DFT results

Task: estimate the PBEsol result for Mg2La3In (Cmmm) (remark: doubtful: the average over energy may be far from the value at the Fermi level itself, and can even change the other way).
Answer: DOS within ~0.2 eV of E_F 1.075 states/eV per atom

Task: estimate the PET-OMat-S (machine-learned potential) result for In3GaAlN5 (R3m).
Answer: volume 14.1 A^3/atom